Crystal  Space group  Case  Theory  Lowest optical phonon at the zone centre (negative if imaginary) [cm⁻¹]
SnMgN₂  R3m, rhombohedral  at p = 10 GPa  PBE  111.9